Computed values

DFT-r2SCAN gives CaHf4(PO4)6 (space group R-3) (at 300 K) a κ_L at 100 nm grain size of 1.2 W m⁻¹ K⁻¹ and a specific-heat-weighted anharmonic phonon linewidth in percent of frequency of 3.2.